Simulation summary

## Si vacancy with extra H near the interface of a-SiO2 deposited on a-InGaZnO4, 1.8 Å deep in a-SiO2, measured from interface 1
HSE results
remark: one site in one model; includes a wider rearrangement of the stack; the passivant doesn't stay bonded at the defect; its depth differs with its charge; not checked against measurements
energy released on binding a free H atom, with the Fermi level at the valence-band maximum of amorphous InGaZnO4: 4.87 eV